Simulation summary

When surface-bound Al(CH3CH(CH2)CH3)3Cl on NiAl(100) with aluminum termination is calculated with r2SCAN+rVV10//rev-vdW-DF2 (remark: the same calculation in rev-vdW-DF2 missed its lab check), the E_form using solid Al and CH4, HCl and H2 gases as references is 4.99 eV.
We ran HSE06 on a C vacancy near the SiO2/4H-SiC(1-100) interface (site bonded to 1 O + 3 Si, 4H-SiC region, 0.2 Å from interface 2) (remark: one site in one model; a metastable level; the defect moves or rebonds away from this site; includes a wider rearrangement of the stack; this method missed its lab check) and found that its +2/+1 trap level above the valence band edge of 4H-SiC is 0.54 eV, its E_C − ε(+2/+1) of 4H-SiC is 2.60 eV, its defect level (+2/+1) above E_V of a-SiO2 is 3.04 eV, its depth of the (+2/+1) defect level below the conduction band edge of amorphous SiO2 is 4.44 eV, its +1/0 trap level above the valence band edge of 4H-SiC is 0.09 eV and its E_C − ε(+1/0) of 4H-SiC is 3.05 eV.
When a dangling bond on a Si atom with two Si-Ge bonds and one Si-O bond near the interface of a HfO2/SiO2 gate stack on Si0.75Ge0.25(001) pseudomorphically strained to Si (0.4 Å into the Si0.75Ge0.25 from interface 4, the lower (001) face of Si0.75Ge0.25 against SiO2, total charge +1, reaction: Si-H → H in one of that atom's back bonds) is calculated with HISS (remark: one path at one site in one model; a carrier stays in the bands, so the reacting atoms have another charge; the same calculation in HSE06 missed its lab check), the activation energy of the forward reaction is 2.18 eV, the E_a,rev is 0.14 eV and the reaction energy is 2.04 eV.
When substitutional W on the Hf site near the interface of amorphous HfO2 on monolayer WSe2 (3.4 Å from interface 1 in a-HfO2, coordinated by 6 O) is calculated with HSE06+D3(BJ) (remark: one site in one model; one charge is only metastable; the glass itself may hold the carrier; this method missed its lab check; includes rebonding), the vertical -2 → -1 transition level above the valence band maximum of monolayer WSe2 is 1.32 eV, the E_rel (q: -2 → -1, after the vertical transition) is 1.29 eV and the offset ΔQ of the potential energy minima in the configuration coordinate diagram, -1/-2 is 13.0 amu^½ Å.
When the reaction Ru(Me-amd)2(CO)2* → Ru(CH3NC(CH3)NCH2)(Me-amd)(CO)2* + H* on Ru(0001) precovered with 10.1 H per nm² (1.59 nm² cell, Me-amd: N,N'-dimethylacetamidinate) is calculated with rev-vdW-DF2 (remark: this method missed its lab check on clean surfaces' barriers; a stray imaginary mode, so a lower structure may lie near; the search may have missed a lower arrangement of the layer; the clean surface was searched harder than the layer), the ΔE_a,app (covered − clean), with gas-phase reference states is 1.29 eV.
We ran r2SCAN on HSE06 geometries on a B–Sc defect pair (B_Si–Sc_Si) in 4H-silicon carbide (P63mc, hexagonal) (4H polytype, charge -1, spin 1/2, on the hexagonal site of Si and the quasi-cubic site of Si, about Cs symmetry, nucleus: Si with 4 C at 1.87 to 1.90 Å, 1.88 Å from the atom with the most spin, mean of 2 alike) and found that its integrated spin magnetization in the atom's Voronoi volume is 0.000 electrons.
When an extra Ge atom in amorphous Ru80P20 (relaxed from the largest voids, mean over sites) is calculated with PBEsol on r2SCAN geometries (remark: the same calculation in r2SCAN missed its lab check; a learned potential made the glass; other atoms move most in some hops; single hops understate the barrier to diffusion), the E_m of the easiest single hop is 1.13 eV.
We ran r2SCAN+rVV10 on the band of the N-H stretch of hydrogen-bonded NH bonded to two Si (one mode per cell) at the reacting site after the step O-H* + Hf(NMe2)4 → O-Hf(NMe2)3* + HNMe2 on (0001) surface of β-Si3N4 bearing 6.0 OH and 6.0 NH per square nanometer (slab model with a cell area of 1.5 nm²) (remark: not checked against measurements; the product may have lower forms) and found that its infrared band strength per cell for out-of-plane polarisation is 48 km/mol.
When an O atom (bonded to 2 In, 1 Ga and 1 Zn; 3.05 Å from the defect) at an O vacancy (charge +2; the missing O was bonded to 2 In and 1 Zn; nearest metals Zn at 2.4 Å, Zn at 2.6 Å, In at 2.7 Å, In at 3.0 Å and In at 3.1 Å) in non-crystalline In–Ga–Zn oxide with [In]:[Ga]:[Zn] = 2:1:3 is calculated with r2SCAN (remark: such values missed their lab check; a learned potential made the glass), the nuclear quadrupole coupling constant C_Q of ¹⁷O is 2.51 MHz and the asymmetry parameter η of the electric field gradient tensor is 0.81.
We ran rev-vdW-DF2 on solid In(C9H16NO2)3 (C9H16NO2 has SMILES CCOCCN=C(C)C=C(C)[O-]) (molecular solid in P21/c, primitive cell of 4 formula units, assumed to pack like the corresponding gallium compound) and found that its average In–O bond length is 2.177 angstrom, its average In–N bond length is 2.241 angstrom, its shortest C···H contact between neighbouring molecules is 2.64 angstrom, its closest approach of hydrogen atoms in different molecules is 2.20 angstrom, its shortest O···H contact between neighbouring molecules is 2.55 angstrom and its shortest In···C contact between neighbouring molecules is 4.38 angstrom.
We ran binary-encounter-Bethe (BEB) theory on G0W0 levels//ωB97X-D3(BJ) on gaseous SbEt2 (name: diethylantimony) (remark: this method missed its lab check) and found that its σ_max (total electron-impact ionization) is 17.7 Å².
We ran transition-state theory on PBEsol with r2SCAN+rVV10's prefactor on a single Sn adatom at an A step (with a square microfacet) of Zn(0001) (remark: the same calculation in r2SCAN+rVV10 missed its lab check on barriers; the prefactor is assumed, and may be tenfold off; only a scale, as the barrier is under 3 kT) and found that its exchange rate per path for step descent at 25 °C is 1.9e+12 s⁻¹, its exchange rate per path for step descent at 100 °C is 2e+12 s⁻¹, its exchange rate per path for step descent at 250 °C is 2e+12 s⁻¹ and its exchange rate per path for step descent at 400 °C is 2e+12 s⁻¹.
We ran harmonic transition-state theory on optB88-vdW//rev-vdW-DF2 on H loss from adsorbed SiH4 to give SiH3* and H* on the Ni/Si termination of NiSi(111) after preadsorption of 1.7 CH2CHCH2/nm² (periodic surface cell of 1.16 square nanometres) (remark: the same calculation in rev-vdW-DF2 missed its lab check on clean surfaces' barriers) and found that its log10 of the reverse rate constant in s⁻¹ at 300 °C, per site at unit coverages is -0.4 and its log10 of the reactive sticking probability at 300 °C, assuming no blocking by the layer is -2.5.
We ran HSE06-D3(BJ)//r2SCAN+rVV10 on the reaction O-Zr(NEtMe)2(OH)* + H2O → O-Zr(NEtMe)(OH)2* + HNEtMe (co-reactant's ligand exchange; following O-H* + Zr(NEtMe)4 → O-Zr(NEtMe)3* + HNEtMe and then O-Zr(NEtMe)3* + H2O → O-Zr(NEtMe)2(OH)* + HNEtMe; the grafted Zr is bonded to one O and one OH of the surface) on low-cristobalite SiO2(101) carrying 4.9 single (Q³) SiOH groups per 100 Å² (computational cell spanning 1.63 nm^2) (remark: r2SCAN+rVV10 missed its lab check on barriers) and found that its reaction barrier with respect to the adsorbed initial state is 0.39 eV, its TS energy relative to isolated reactants is -0.45 eV, its backward activation energy from the adsorbed product complex is 1.09 eV and its overall barrier E_b (biggest climb from any state to a downstream state, up to and including desorption) is 0.89 eV.
We ran LDA on Be/Si co-substituted AlN in the layered hexagonal phase, kept flat, with cation-site fractions of 8.33% and 8.33%, respectively (cell and ions relaxed to zero stress, single Al40Be4Si4N48 SQS cell) (remark: not checked against measurements) and found that its a is 3.226 angstrom and its lattice parameter c is 4.125 angstrom.
When hydrogen interstitial defect in a-Ga-Zn-O, Ga/Zn = 5/1 (174-atom cell, configuration 6) is calculated with HSE06 (relaxed in HSE06) + transition-state theory with r2SCAN prefactors (remark: a learned potential made the glass; the activation energy is too high, to judge by measurements), the log10 of the frequency factor D_0 for diffusion in cm²/s, charge +1, 100–400 °C is -0.7.
We ran RPBE on rescaled r2SCAN geometries on I trapped at a vacancy in Pd (palladium) (Fm-3m, cubic) (vacancies in thermal equilibrium, I2 partial pressure of 1 bar, neglecting compound formation) (remark: not checked against measurements; run without spin, though r2SCAN would give the crystal moments) and found that its common logarithm of the equilibrium I-to-host atom ratio in solid solution at 100 °C is -15.7, its common logarithm of the equilibrium I-to-host atom ratio in solid solution at 400 °C is -10.6 and its common logarithm of the equilibrium I-to-host atom ratio in solid solution at 800 °C is -8.1.
We ran PBEsol on vacancy-assisted diffusion of substitutional Mn on Ti sites in rock-salt titanium nitride (path: the lowest for long-range travel) (remark: a rival form or path lies close; it may have changed its form; not checked against measurements) and found that its E_m(ΔV/V_0 = -1.5%, hydrostatic strain) is 3.543 eV, its E_m under [100] uniaxial stress at -1% strain (most favourable orientation) is 3.401 eV and its E_m under [100] uniaxial stress at +1% strain (most favourable orientation) is 3.187 eV.
We ran r2SCAN on a free-standing 0.65 nm thick (0001) film of Os (osmium) (P63/mmc, hexagonal) (slab of 3 atomic layers, ordered O adlayer (7.7 atoms/nm²) on the top surface, 300 K, transport along [1-100]) (remark: not checked against measurements) and found that its ballistic conductance per width G/W at -0.2 eV relative to the Fermi level is 9.37 G₀/nm, its ballistic conductance per width G/W at -0.1 eV relative to the Fermi level is 9.08 G₀/nm, its ballistic conductance per width G/W at +0.1 eV relative to the Fermi level is 9.05 G₀/nm and its ballistic conductance per width G/W at +0.2 eV relative to the Fermi level is 8.64 G₀/nm.
When the polar Pca2₁ phase of HfO2 with 6.25 cat.% Tm and compensating vacancies on 1.56% of O sites (σ = 0, Hf30Tm2O63 SQS (one configuration), monodomain, direction 1 = longest axis, direction 3 = +P defined from the fluorite structure) is calculated with r2SCAN (remark: not checked against measurements), the C11 is 370 GPa, the C22 is 398 GPa, the C33 is 397 GPa, the C23 is 130 GPa, the C13 is 111 GPa and the C12 is 145 GPa.
We ran rev-vdW-DF2 on an ordered monolayer of the alkene C13H27N (Si-H* + R-CH=CH2 → Si-CH2CH2R*, R = 11-aminoundecyl) on (111) face of Si with one Si–H bond per top-layer atom (3.13 × 10¹⁴ molecules/cm², 2 per cell) (remark: this kind of calculation missed its lab check) and found that its ML thickness (top atom of uncoated substrate to top atom of film, leaving out H) is 10.9 angstrom.
We ran optB88-vdW on rev-vdW-DF2 geometries on an ordered monolayer of the carboxylic acid C9H18O2 (R-COOH → RCOO* + ½ H2, R = octyl) on bare Cu(110) (4.46 molecules per nm², 2 per cell) (remark: not checked against measurements; noisy by about 0.05 eV) and found that its substrate workfunction (WF) before SAM deposition is 4.74 eV.
We ran B3LYP-D4/C-PCM on the intermediate in the aqueous cleavage of the Ge-O bond of GeH3-OH by water (3 further explicit waters, in pure water, associative path; at this point: adduct) and found that its Ge–O_LG distance (LG: leaving group) is 1.951 angstrom.
We ran r2SCAN on a Si dangling bond (backed by two Si and one Ge, a model of the Pb1 centre) near the interface of SiO2 on pseudomorphic Si0.5Ge0.5(001) with the in-plane lattice constant of Si (1.0 Å into the Si0.5Ge0.5 from interface 1, total charge 0, reaction: Si• + HCl → Si-Cl + H) (remark: one path at one site in one model; a route with other bond changes is lower; only H's modes are counted; not checked against measurements) and found that its forward-barrier shift from zero-point motion with hydrogen is -0.176 eV, its ZPE correction to E_a,fwd with D in place of H is -0.125 eV, its ΔE_ZPE,rev (H) is 0.018 eV, its zero-point shift of the backward barrier, ²H is 0.012 eV, its reaction ZPE change, products minus reactants, with ¹H is -0.194 eV and its difference in zero-point energy between products and reactants, with deuterium is -0.137 eV.